First-principles data

* tetragonal Ta2Au2Ge [I4/mmm, No. 139]: DFT-r2SCAN V/N 16.9 Å³/atom